Simulation summary

| Compound | Space group | Theory | Result |
|---|---|---|---|
| Pb3Ge2Si | Imm2 | GGA-PBEsol | density of states within about 0.2 eV of the Fermi level 0.145 states/eV per atom; shear modulus (Hill average) 20.74 GPa; Young's modulus (Hill average) 53.64 GPa; Poisson's ratio (Hill average) 0.293; longitudinal speed of sound in a polycrystal 3.143 km/s; transverse speed of sound in a polycrystal 1.700 km/s |
| Sr2Ba2P2O | I4/mmm | MACE-MPA-0 (machine-learned potential) | volume 28.7 Å³/atom |